MgLa2Zn3Al4 (space group P-4m2), neutral Zn interstitial, relative to the pure elements, supercell of 30 atoms | r2SCAN+SOC (remark: doubtful: it includes the strain energy of another functional's geometry) | formation energy E_f: 1.5 eV
Pd4CuGaAs (space group P4/mmm), neutral vacancy on the Ga sublattice, relative to the pure elements, supercell of 28 atoms | GGA-PBEsol | formation energy E_f: 2.2 eV
CaLaCuTe3 (space group Cmcm), neutral vacancy on the Ca sublattice, relative to the pure elements, supercell of 36 atoms | SevenNet-l3i5 (machine-learned potential) | formation energy E_f: 3.2 eV
Zr3Cr2N5 (space group C2/m), neutral vacancy on the Cr sublattice, relative to the pure elements, supercell of 30 atoms | GGA-PBEsol | formation energy E_f: 0.5 eV
Ga2Ti2O7 (space group P21/c), neutral Ga-on-Ti antisite defect, relative to the pure elements, supercell of 44 atoms | GGA-PBEsol | formation energy E_f: 5.7 eV
AuCuIn4 (space group P4/mmm), neutral Au-on-Cu antisite defect, relative to the pure elements, supercell of 24 atoms | PET-OMAD-S (machine-learned potential) | formation energy E_f: -0.6 eV
MoSi2C3 (space group P63mc), neutral vacancy on the C sublattice (next to 4 Si), relative to the pure elements, supercell of 48 atoms | GGA-PBEsol | formation energy E_f: 2.0 eV
CaYPt4Sn2 (space group P-6m2), neutral vacancy on the Sn sublattice, relative to the pure elements, supercell of 32 atoms | HSE (remark: doubtful: it includes the strain energy of another functional's geometry) | formation energy E_f: 2.9 eV
BaCu2P2 (space group P4/nmm), neutral Ba vacancy, 30-atom cell, from the pure elements | PET-OMat-S (machine-learned potential) | formation energy E_f: 3.5 eV
Sc4PdZnAl2 (space group R-3m), neutral vacancy on the Zn sublattice, relative to the pure elements, supercell of 32 atoms | GGA-PBEsol | formation energy E_f: 1.8 eV
Lu2Si2O7 (space group P41212), neutral vacancy on the Si sublattice, relative to the pure elements, supercell of 44 atoms | HSE | formation energy E_f: 13.5 eV
TaW4Mo (space group P21/m), neutral W-on-Mo antisite, 24-atom cell, from the pure elements | r²SCAN | formation energy E_f: 0.1 eV
BaMnPF (space group P4/nmm), neutral P interstitial, relative to the pure elements, supercell of 32 atoms | HSE (remark: doubtful: it includes the strain energy of another functional's geometry) | formation energy E_f: 2.7 eV
Si5GeSn4 (space group I-4m2), neutral Si vacancy (site 1 of 3), 30-atom cell, from the pure elements | PET-MAD-S 1.6 (machine-learned potential) | formation energy E_f: 1.6 eV
Sc4Ir2In (space group R-3m), neutral vacancy on the In sublattice, relative to the pure elements, supercell of 49 atoms | GGA-PBEsol | formation energy E_f: 1.2 eV
YRuZn4 (space group F-43m), neutral Y vacancy, 24-atom cell, from the pure elements | r²SCAN | formation energy E_f: 4.6 eV
MgHg3Zn2Te6 (space group P3m1), neutral Te-on-Hg antisite defect (site 3 of 3), relative to the pure elements, supercell of 36 atoms | r²SCAN (remark: doubtful: it includes the strain energy of another functional's geometry) | formation energy E_f: 1.8 eV
Sc3Ir3Ge2Si (space group P31m), neutral Sc-on-Ir antisite defect, relative to the pure elements, supercell of 27 atoms | rMS-RPBEl (remark: doubtful: it includes the strain energy of another functional's geometry) | formation energy E_f: 1.3 eV
TaVMoC2 (space group R3m), neutral Mo-on-vanadium antisite defect, relative to the pure elements, supercell of 35 atoms | PET-MAD-S 1.6 (machine-learned potential) | formation energy E_f: 1.2 eV
Sc4GaC2Sb (space group P-6m2), neutral vacancy on the Sb sublattice, relative to the pure elements, supercell of 32 atoms | MS1 (remark: doubtful: it includes the strain energy of another functional's geometry) | formation energy E_f: 1.6 eV
RuSeTe (space group P213), neutral Ru-on-Te antisite, 24-atom cell, from the pure elements | MACE-MPA-0 (machine-learned potential) | formation energy E_f: 3.4 eV
Sr4Ca3Au2 (space group C2/m), neutral interstitial N, relative to the pure elements, supercell of 27 atoms | r2SCAN+SOC (remark: doubtful: it includes the strain energy of another functional's geometry) | formation energy E_f: -1.8 eV
La2Ag2SiSn (space group P3m1), neutral interstitial N, relative to the pure elements, supercell of 24 atoms | PET-OMat-S (machine-learned potential) | formation energy E_f: -1.2 eV
Zn8S4Se3Te (space group Pmm2), neutral vacancy on the Se sublattice (site 1 of 2), relative to the pure elements, supercell of 32 atoms | r²SCAN | formation energy E_f: 3.7 eV
SrCo2Ga2 (space group I4/mmm), neutral vacancy on the Ga sublattice, relative to the pure elements, supercell of 25 atoms | PET-OMat-S (machine-learned potential) | formation energy E_f: 2.1 eV
Ta2Nb6AsP7 (space group Amm2), neutral P interstitial, relative to the pure elements, supercell of 32 atoms | PET-MAD-S 1.6 (machine-learned potential) | formation energy E_f: 2.9 eV
Hg3ZnSe2Te2 (space group R3m), neutral Hg-on-Se antisite defect (next to 1 Hg and 3 Zn), relative to the pure elements, supercell of 32 atoms | DFT-LDA (remark: doubtful: it includes the strain energy of another functional's geometry) | formation energy E_f: 2.0 eV
CrCo3 (space group P4/mmm), neutral vacancy on the Co sublattice (next to 8 Co and 4 Cr), 32-atom simulation cell, Co-rich chemical potentials | PET-OMat-S (machine-learned potential) | formation energy E_f: 2.0 eV
Nb5W4Al (space group P4/mmm), neutral Al-on-W antisite defect (14-fold site), relative to the pure elements, supercell of 40 atoms | r²SCAN | formation energy E_f: -0.1 eV
In3GaAl3P7 (space group Imm2), neutral interstitial Li, relative to the pure elements, supercell of 28 atoms | r2SCAN+D4 (remark: doubtful) | formation energy E_f: 0.5 eV
Mg2CdZnO4 (space group P4/mmm), neutral Cd vacancy, 32-atom cell, from the pure elements | SevenNet-l3i5 (machine-learned potential) | formation energy E_f: 2.9 eV
Sn3P4 (space group R-3m), neutral vacancy on the Sn sublattice (6-fold site), 28-atom simulation cell, Sn-rich chemical potentials | PET-OMAD-S (machine-learned potential) | formation energy E_f: 2.2 eV